Computed values

Q: What does the study of doping limits (r²SCAN+rVV10, against HSE06's band edges) give for As1 Ga3 S3 (Pc, No. 7)?
A: The p-type Fermi level limit above E_v is 0.77 eV, the n-type Fermi-level limit below E_C is 0.57 eV and the lower of the n-type and p-type doping limits is 0.57 eV.

Task: estimate the DFT-r2SCAN result for In1 N5 Zr4 (R-3m, No. 166).
Answer: mass per unit volume 6.53 g/cc, cohesion energy 6.45 eV per atom and density of states at the Fermi energy 0.187 per eV per atom

Q: What does DFT-PBEsol give for Ba6Sr4Ac2Cu3O6N6 (Immm)?
A: The mass per unit volume is 6.33 g/cc, the decomposition energy ΔE_d (compound minus competing phases) is 41 meV/atom and the density of states at the Fermi energy is 0.36 per eV per atom.

Q: What does DFT-HSE06 give for Cd1 N4 Sn2 Zn1 (Pc, No. 7)?
A: The calculated lowest direct bandgap is 1.07 eV and the calculated E_g (with SOC) is 1.07 eV.